We ran vdW-DF-cx on rhombohedral VMo2P3 (R32, rhombohedral) (remark: doubtful: it includes the strain energy of another functional's geometry) and found that its enthalpy of mixing ΔH_mix from the P-6m2 end members MoP and VP is -7.055 meV/atom.